Calculated properties

We ran ωB97X-D3(BJ) on gaseous PtBr3 (name: platinum tribromide) and found that its shortest Pt-Br distance (center to ligand) is 2.320 Å, its longest Pt-Br distance (center to ligand) is 2.340 Å, its smallest Br-Pt-Br angle is 94 degrees and its largest Br-Pt-Br angle is 171 degrees.